DFT results

| Compound | Symmetry | Case | Method | ¹¹B Fermi contact term A_iso [MHz] | Dipolar hyperfine coupling T of ¹¹B (A∥ = a_iso + 2T) [MHz] | Boron-11 quadrupole coupling constant (QCC) [MHz] | Spin density integrated over the atom's Voronoi cell [electrons] |
|---|---|---|---|---|---|---|---|
| h-boron nitride | P63/mmc | nearest-neighbor B_N–B_N pair, at the measured lattice, charge -1, spin 1/2, about Cs symmetry, nucleus: B with 2 N at 1.43 to 1.44 Å and 1 B at 1.60 Å, 1.6 Å from the atom with the most spin, mean of 2 alike | DD-PBE0 on HSE06 geometries | 13.7 | 5.26 | 4.25 | 0.067 |